Computed values

TiWNbCo<sub>9</sub> (space group P4mm) / DFT (PBE) / volume 12 Å³/atom
Ba<sub>3</sub>SnNb<sub>2</sub>O<sub>9</sub> (space group P-3m1) / DFT (PBEsol) / volume 15 Å³/atom